{"compound": "RhPtSe₄", "space_group": "C2/m", "method": "r2SCAN+rVV10", "states at the Fermi level per eV per atom of its element (Pt 5d)": 0.10, "states at the Fermi level per eV per atom of its element (Rh 4d)": 0.31, "states at the Fermi level per eV per atom of its element (Se 4p)": 0.24}
{"compound": "Co₂Fe₃SnP₆O₂₄", "space_group": "P1", "method": "r2SCAN+U", "log moment slope with log volume": -0.16, "hydrostatic bulk modulus [GPa]": 115}
{"compound": "Ir₂Mg₄Sr", "space_group": "P4₂/mnm", "method": "DFT-r2SCAN", "colour CIELAB (L*)": 80, "colour CIELAB (a*)": -1, "colour CIELAB (b*)": 1, "colour CIELAB (C*)": 1}
{"compound": "In₈IrSc₂", "space_group": "P4/mmm", "method": "DFT-r2SCAN", "mean Bader basin volume (Sc) [Å³]": 13.3, "mean Bader basin volume (Ir) [Å³]": 24.2, "mean Bader basin volume (In) [Å³]": 24.2}
{"compound": "Rb2PbF6", "space_group": "P-3m1", "method": "DFT-r2SCAN", "electron mass (in the ab plane) [m_e]": 0.97, "electron mass (along c) [m_e]": 1.2}
{"compound": "Hf₅Sc₃P₈", "space_group": "R-3m", "method": "DFT-r2SCAN", "elastic constant (C11) [GPa]": 237, "elastic constant (C12) [GPa]": 65.8, "elastic constant (C13) [GPa]": 91.8, "elastic constant (C33) [GPa]": 211, "elastic constant (C44) [GPa]": 110, "elastic constant (C14) [GPa]": -36.2}
{"compound": "C₁₈H₂₈N₂Si₂", "space_group": "P-1", "method": "r2SCAN+rVV10", "hole mass (at 2° from b) [m_e]": 1.4, "hole mass (at 18° from the normal to the ab plane) [m_e]": 39}
{"compound": "C₁₂H₁₂CoN₈", "space_group": "P2₁/c", "method": "r2SCAN+rVV10", "energy of formation [eV/atom]": 0.05}
{"compound": "Fe₄MnSi₃", "space_group": "Amm2", "method": "DFT-r2SCAN", "states at the Fermi level [per eV per atom]": 0.60}
{"compound": "Sn₄Pt₂Ni", "space_group": "C2/m", "method": "DFT-r2SCAN", "colour CIELAB (L*)": 82, "colour CIELAB (a*)": 2, "colour CIELAB (b*)": 2, "colour CIELAB (C*)": 3}
{"compound": "Al₁₀Sr₇", "space_group": "R-3m", "method": "DFT-r2SCAN", "energy of formation [eV/atom]": -0.29}
{"compound": "Sr2CdCl6", "space_group": "P21/c", "method": "r2SCAN+rVV10", "energy above hull [meV/atom]": 16, "cohesive energy [eV/atom]": 3.87, "density [g/cm³]": 3.58}